DFT results

MS0 predicts that HfPtAl [P63/mmc] has a volume of 16.6 Å³ per atom.
PBEsol predicts that tetragonal Mg2Zr2Al [I4/mmm] has a volume of 20.6 Å³ per atom.